Simulation summary

* WRh3 (P63/mmc), (10-10) surface, 9.4 Å film: PET-OMAD-S (machine-learned potential) surface energy 2.57 J/m²
* SrSb2 (P21/m), (010) surface, 6.5 Å film: PET-MAD-S 1.6 (machine-learned potential) surface energy 0.64 J/m²
* RhAl₂ (101̄0) (P6̄2m), 6.1 Å film: HSE06 (remark: doubtful: it includes the strain energy of another functional's geometry) surface energy 1.85 J/m²
* HfZr₂N (0 1 0) (Immm), 4.4 Å film: r²SCAN+SOC surface energy 1.74 J/m²
* La₄SnSe₃ (1 0 0) (I4/mmm), 6.1 Å film: HISS (remark: doubtful: it includes the strain energy of another functional's geometry) surface energy 0.57 J/m²
* Ta₂C (101̄1) (P3̄1m), 10.1 Å film: HSE06 (remark: doubtful: it includes the strain energy of another functional's geometry) surface energy 3.24 J/m²
* Cd₂ZnSe₃ (101̄0) (P31m), 18.8 Å film: r²SCAN+D4 surface energy 0.41 J/m²
* Sc₂NbZn (1 1 0) (P4/mmm), 6.5 Å film: r²SCAN surface energy 1.32 J/m²
* In5AlAs6 (P31m), (10-10) surface, 12.7 Å film: HSE06 surface energy 0.48 J/m²
* Mn4Co3Ni (I4/mmm), (100) surface, 4.0 Å film: PBEsol surface energy 2.62 J/m²
* Pt₈Al (1 0 0) (I4/mmm), 8.3 Å film: r²SCAN surface energy 2.25 J/m²
* NiTi (0 0 1) (P2₁/m), 13.9 Å film: r²SCAN+rVV10 (remark: doubtful: it includes the strain energy of another functional's geometry) surface energy 2.11 J/m²
* Co8Cu (I4/mmm), (001) surface, 7.0 Å film: PBEsol surface energy 2.84 J/m²
* TiNi₂Al₅ (1 0 0) (I4/mmm), 9.8 Å film: LDA (remark: doubtful: it includes the strain energy of another functional's geometry) surface energy 2.00 J/m²
* InSbSe2 (R-3m), (11-20) surface, 10.4 Å film: r²SCAN+rVV10+SOC (remark: doubtful: it includes the strain energy of another functional's geometry) surface energy 0.49 J/m²
* Ni3Si4 (C2/m), (010) surface, 7.2 Å film: LDA (remark: doubtful: it includes the strain energy of another functional's geometry) surface energy 2.03 J/m²